Task: estimate the RPBE//r2SCAN+rVV10 result for the reaction Sn(Me2amd)* + 3 F* → Sn vacancy + SnF3(Me2amd)(g) (Me2amd = N,N'-dimethylacetamidinate) at a top Sn atom (originally bonded to 5 O and 1 F) on fluorine-terminated rutile SnO2(110) at 9.3 F nm⁻² (1.29 nm² supercell) (remark: not checked against measurements; sensitive to the slab's thickness).
Answer: desorption energy of the etch product 1.21 eV

Task: estimate the r²SCAN result for a Ga atom (bonded to 4 O; 3.72 Å from the defect) at an O vacancy (charge 0; the missing O was bonded to 3 Ga; nearest metals Ga at 1.4 Å, Ga at 1.5 Å, Ga at 2.8 Å, Ga at 3.4 Å and Ga at 3.6 Å) in non-crystalline Ga-Zn oxide of metal composition Ga:Zn = 2:1 (remark: not checked against measurements; a learned potential made the glass; includes a lasting rearrangement of the glass; with the core hole its sign may differ).
Answer: initial-state Ga 1s binding-energy shift (relative to its element's mean in the defect-free film) -0.29 eV and initial-state Ga 1s binding-energy shift (relative to the same atom without the defect) -0.23 eV

Task: estimate the RPBE on rescaled r2SCAN geometries result for the Mo_Ru-O_i pair in hexagonal Ru (ruthenium) [P63/mmc] (supercell of 96 sites, d_pair = 1.92 Å, no host neighbors in common, CN(O–Ru) = 3) (remark: not checked against measurements).
Answer: binding energy (positive if they attract) 0.467 eV

Task: estimate the HSE06 on r2SCAN geometries result for a Ga atom (bonded to 4 O; 3.06 Å from the defect) at an O vacancy (charge +2; the missing O was bonded to 4 Ga; nearest metals Ga at 2.0 Å, Ga at 2.1 Å, Ga at 2.5 Å, Ga at 2.7 Å and Ga at 3.1 Å) in non-crystalline Ga2O3 (remark: such values missed their lab check; a learned potential made the glass).
Answer: quadrupole coupling C_Q of ⁷¹Ga 8.7 MHz